Simulation summary

Task: estimate the DFT (r2SCAN) result for FeCu2Al3 intermetallic (P4/mmm, no. 123).
Answer: plasma energy ħω_p 4.92 eV, √⟨v_F²⟩ 8.22 ×10⁵ m/s, ρλ 17.6 ×10⁻¹⁶ Ω m², smallest principal plasma frequency 2.89 eV, max. plasma freq. 5.67 eV and ρλ product along the best axis 13.5 ×10⁻¹⁶ Ω m²